Calculated properties

Q: What does PBEsol give for Co4GaGe3 (space group R3) (+2% biaxial strain in the (11-20) plane, other dimensions held) (remark: doubtful)?
A: The strain energy is 11.55 meV per atom.

Q: What does PBEsol give for 2H-copper aluminum oxide (space group P6_3/mmc) (-1.5% uniaxial strain along [0001])?
A: The strain energy is 4.061 meV per atom.

Q: What does PET-OMat-S (machine-learned potential) give for Ti2Ni2AlSb (space group R3m) (-0.8% biaxial strain in the (0001) plane)?
A: The strain energy is 1.591 meV per atom and the direction-averaged in-plane stress σip (positive for tension) is -1.940 GPa.

Q: What does MACE-MPA-0+D3(BJ) (machine-learned potential) give for tetradymite-type Sb2SeTe2 (space group R-3m) (+1.5% biaxial strain in the (0001) plane)?
A: The strain energy is 2.164 meV per atom and the direction-averaged in-plane stress σip (positive for tension) is 0.765 GPa.

Task: estimate the SCAN result for Pd6GeSi2 (space group P-6) (-1% uniaxial strain along [0001]).
Answer: strain energy 0.347 meV per atom and uniaxial stress (tension positive) -0.727 GPa

Q: What does PET-OMat-S (machine-learned potential) give for α-aluminum arsenate (+0.8% uniaxial strain along [0001])?
A: The strain energy is 0.230 meV per atom and the uniaxial stress (tension positive) is 0.605 GPa.

Task: estimate the SevenNet-l3i5 (machine-learned potential) result for Sb2MnFeO6 (space group R3) (+2% uniaxial strain along [0001]).
Answer: strain energy 1.233 meV per atom and uniaxial stress (tension positive) 1.475 GPa

Task: estimate the CHGNet 0.3.0 (machine-learned potential) result for 39R-silicon carbide (space group R3m) (+1.5% uniaxial strain along [0001]).
Answer: strain energy 1.379 meV per atom and uniaxial stress (tension positive) 2.906 GPa

Q: What does GFN1-xTB (tight binding) give for Pb4SSe2Te (space group R3m) (-1% biaxial strain in the (0001) plane)?
A: The strain energy is 1.185 meV per atom and the direction-averaged in-plane stress σip (positive for tension) is -0.733 GPa.

Q: What does rigid-ion Morse (force field) give for α-quartz germanium dioxide (-0.75% biaxial strain in the (11-20) plane)?
A: The strain energy is 0.213 meV per atom and the direction-averaged in-plane stress σip (positive for tension) is -0.271 GPa.

Q: What does MACE-MPA-0 (machine-learned potential) give for MnFe2Ni5 (space group C222) (+2% biaxial strain in the (001) plane)?
A: The strain energy is 9.740 meV per atom and the direction-averaged in-plane stress σip (positive for tension) is 6.596 GPa.

Task: estimate the LDA result for Cd2HgSTe2 (space group Imm2) (+0.8% uniaxial strain along [001]).
Answer: strain energy 0.151 meV per atom and uniaxial stress (tension positive) 0.199 GPa

Q: What does PBE give for YScSi2O7 (space group C2) (+1% biaxial strain in the (010) plane)?
A: The strain energy is 1.840 meV per atom and the direction-averaged in-plane stress σip (positive for tension) is 2.427 GPa.

Q: What does SevenNet-0 (machine-learned potential) give for Mo2CoNiP2 (space group P-62m) (+3% shear strain between [0001] and [1-100])?
A: The strain energy is 0.605 meV per atom and the shearing stress (τ) is 0.981 GPa.

Task: estimate the PET-OMat-S (machine-learned potential) result for zinc metagermanate (space group C2/c) (+1.2% uniaxial strain along [001]).
Answer: strain energy 0.394 meV per atom and uniaxial stress (tension positive) 0.944 GPa

Q: What does PET-OMAD-S (machine-learned potential) give for TiW (space group Pm-3m) (-0.5% biaxial strain in the (001) plane)?
A: The strain energy is 0.243 meV per atom and the direction-averaged in-plane stress σip (positive for tension) is -0.557 GPa.